Computed values

- Al1 N2 Sc1 (P2/m), point defect Vac_Sc[0] (site 1 of 2), 24-atom host supercell: r²SCAN-L (remark: doubtful: the moment doesn't fit the electron count, so bands are partly filled on this k-mesh) total magnetization of the cell 2.37 μB, maximum local spin moment 0.296 μB
- Al1 Lu1 Nb2 O8 (P1), point defect Vac_Nb[0] (5-fold site), 36-atom host supercell: r²SCAN+D3(BJ) total magnetization of the cell 5 μB, maximum local spin moment 1.314 μB
- Ta6CoC3S6 (C2/m), neutral C vacancy (site 1 of 2), 32-atom cell: HSE12 total magnetization of the cell 3.821 μB, maximum local spin moment 2.494 μB
- cubic antiperovskite Ca3GeO (Pm-3m), Cl substituting for O, 1 in 8: SCAN (remark: doubtful) total magnetization of the cell 0.436 μB, maximum local spin moment 0.016 μB
- Ir8 Mn1 (I4/mmm), point defect Vac_Ir[0] (next to 11 Ir and 1 Mn), 27-atom host supercell: mBEEF (remark: doubtful) total magnetization of the cell 6.149 μB
- chalcopyrite silver indium selenide (I-42d), point defect Ni_Ag, site fraction 1/8: r2SCAN meta-GGA total magnetization of the cell 1.076 μB, maximum local spin moment 0.934 μB
- Al1 Ga2 N3 (P-4m2), point defect Vac_Ga[0] (site 1 of 3), 48-atom host supercell: r²SCAN+D3(BJ) (remark: doubtful: the cell, or its vacuum, may be too small for this result) total magnetization of the cell 1 μB, maximum local spin moment 0.397 μB
- Al2 Se1 Te1 (P3m1), point defect Cd_Al (site 2 of 4), site fraction 1/16: rev-vdW-DF2 (remark: doubtful: the moment doesn't fit the electron count, so bands are partly filled on this k-mesh) total magnetization of the cell 0.550 μB, maximum local spin moment 0.025 μB
- Al1 Ga1 Se1 Te1 (P3m1), point defect Se_Ga[0] (next to 1 Al and 3 Te), 48-atom host supercell: r²SCAN+D4 total magnetization of the cell 1 μB, maximum local spin moment 0.310 μB
- Ag1 F4 Na1 O4 V2 (P2/c), point defect Cu_i[0], 48-atom host supercell: N12 total magnetization of the cell 1 μB, maximum local spin moment 0.474 μB
- Ca3SnF2 (Cmcm), neutral F vacancy, 24-atom cell: r2SCAN meta-GGA total magnetization of the cell 1 μB, maximum local spin moment 0.042 μB
- silica (SiO2) (P6_322), point defect Ir_Si, site fraction 1/12: r2SCAN meta-GGA total magnetization of the cell 1 μB, maximum local spin moment 0.429 μB
- Ca1 Mo1 O5 Si1 (C2/c), point defect Bi_Si, site fraction 1/4: SCAN+rVV10 total magnetization of the cell 7 μB, maximum local spin moment 1.592 μB
- Ga1 Ge1 Mn1 (P4/nmm), point defect In_Ge, site fraction 1/8: r2SCAN meta-GGA (remark: doubtful) total magnetization of the cell 26.2 μB
- Ba4 Bi2 O1 (P2_1/m), point defect H_i[0], 28-atom host supercell: PBEsol+D3 (remark: doubtful) total magnetization of the cell 0.149 μB, maximum local spin moment 0.031 μB
- YSc4AlN6 (P2/m), neutral Sc vacancy (site 2 of 2), 24-atom cell: GGA-PBEsol (remark: doubtful: the moment doesn't fit the electron count, so bands are partly filled on this k-mesh) total magnetization of the cell 1.593 μB, maximum local spin moment 0.383 μB
- Mg1 S2 Se2 Zn3 (P3m1), point defect Zn_i[0], 64-atom host supercell: r²SCAN+D3(BJ)-ATM total magnetization of the cell 0.000 μB, maximum local spin moment 0.000 μB
- Br2 Pd1 Se6 (P-1), point defect Te_Br, site fraction 1/6: TM total magnetization of the cell 1 μB, maximum local spin moment 0.260 μB
- Bi1 Sc1 Se3 (R3m), point defect Ti_Sc, 25% Ti substitution: vdW-DF-cx total magnetization of the cell 0.999 μB, maximum local spin moment 0.758 μB
- Ga1 Ni1 Ta1 (F-43m), point defect Ta_Ga[0], 24-atom host supercell: r2SCAN meta-GGA total magnetization of the cell 2 μB, maximum local spin moment 0.556 μB
- TaPO5 (P4/nmm), neutral Ta vacancy, 28-atom cell: r²SCAN+rVV10 total magnetization of the cell 5 μB
- O7 Sr1 V3 (Pmmn), point defect Fe_V (10-fold site), site fraction 1/12: r2SCAN meta-GGA total magnetization of the cell 15 μB, maximum local spin moment 3.569 μB
- Hg1 Na2 Se4 Sn1 (I-4), point defect Ag_Hg, site fraction 1/4: GGA-PBEsol total magnetization of the cell 1 μB, maximum local spin moment 0.183 μB
- I4 Na2 Pb1 (Cmmm), point defect Ga_Pb, site fraction 1/4: GGA-PBEsol total magnetization of the cell 0.958 μB, maximum local spin moment 0.308 μB
- Ca1 Sb1 Sr1 (I4/mmm), point defect Pb_Sb, site fraction 1/10: r²SCAN+rVV10 total magnetization of the cell 1 μB, maximum local spin moment 0.031 μB
- I6 Nb1 V1 (P-31m), point defect H_i[0], 24-atom host supercell: DFT-LDA (remark: doubtful: the moment doesn't fit the electron count, so bands are partly filled on this k-mesh) total magnetization of the cell 7.641 μB, maximum local spin moment 2.123 μB
- delafossite YCuO2 (R-3m), P substituting for Cu, 1 in 13: GGA-PBEsol total magnetization of the cell 2 μB, maximum local spin moment 0.444 μB
- Sn3Si3N8 (C2), neutral Sn vacancy (site 2 of 2), 28-atom cell: DFT-LDA total magnetization of the cell 4 μB, maximum local spin moment 0.273 μB
- Cs5 Cu1 O2 Te1 (P4/mmm), point defect Zn_Cu, site fraction 1/4: GGA-PBEsol (remark: doubtful: the moment doesn't fit the electron count, so bands are partly filled on this k-mesh) total magnetization of the cell 0.750 μB, maximum local spin moment 0.009 μB
- cadmium cyanamide (CdCN2) (R-3m), point defect Ni_Cd, site fraction 1/8: PBEsol+SOC total magnetization of the cell 1.996 μB, maximum local spin moment 1.428 μB, maximum absolute local orbital moment 0.144 μB
- Cs2TeOF4 (Cmcm), neutral Cs vacancy (12-fold site), 32-atom cell: GGA-PBEsol total magnetization of the cell 1 μB, maximum local spin moment 0.124 μB
- F7 K2 Mn2 Rb1 (I4/mmm), point defect Fe_Mn, site fraction 1/4: SCAN+rVV10 (remark: not the ground state) total magnetization of the cell 19 μB, maximum local spin moment 4.610 μB